{"compound": "Cu8Al2Si", "space_group": "C2/m", "method": "r2SCAN", "plasma frequency [eV]": 7.05, "rms Fermi velocity [×10⁵ m/s]": 9.64, "resistivity times mean free path [×10⁻¹⁶ Ω m²]": 9.94, "lowest plasma frequency [eV]": 6.70, "highest plasma frequency [eV]": 7.23, "resistivity times mean free path along best axis [×10⁻¹⁶ Ω m²]": 9.44}